Calculated properties

At the r2SCAN level, Ru3IrO8 [Cmmm] (+1% biaxial strain in the (010) plane) shows a unit-cell parameter a of 6.312 Å, a unit cell dimension b of 6.410 Å, a c lattice constant of 6.326 Å, a D_calc of 8.089 g/cm^3, a mean nearest-neighbor separation of 1.952 Å and a shortest O–neighbor distance in the first coordination shell of 1.934 Å.
At the PBEsol level, CsTiF3 [Pm-3m, cubic] shows a total magnetic moment per atom of 0.4 μB/atom.